Calculated properties

We ran r2SCAN on BiCuNa$_{2}$ (No. 63) and found that its magnetic moment is 0.0 μB per atom.

We ran r2SCAN+rVV10 on AgGdGe (No. 189) (remark: the magnetic order is undecided) and found that its magnetic moment is 0.8 μB per atom.